First-principles data

crystal  space group  functional  elastic constant C33 [GPa]  elastic constant C44 [GPa]
tetragonal PtAl2  No. 123  revPBE  165.7  54.35